Within ωB97X-D3(BJ), the insertion B(CH3)3(g) + GeH2(g) → CH3B(CH3)GeH2CH3(g) is found to have a B-C distance (broken bond, in the product) of 3.38 Å, a B-C Mayer bond order (broken bond, in the product) of 0.00, a B-Ge distance (new bond in the product) of 2.07 Å, a B-Ge Mayer bond order (new bond in the product) of 0.99, a Ge-C distance (new bond in the product) of 1.96 Å and a Ge-C Mayer bond order (new bond in the product) of 1.07.
the reactant-side complex (gas-phase protolysis, B(CH3)3 + CH3CH2OH → B(CH3)2(OCH2CH3) + CH4) (singlet) was studied in ωB97X-D3(BJ), where its B-C distance (bond that the reaction breaks) equals 1.61 Å, its B-C Mayer bond order (bond that the reaction breaks) equals 1.16, its H-O distance (bond that the reaction breaks) equals 0.97 Å, its H-O Mayer bond order (bond that the reaction breaks) equals 0.94, its B-O distance (bond that the reaction forms) equals 1.82 Å and its B-O Mayer bond order (bond that the reaction forms) equals 0.43.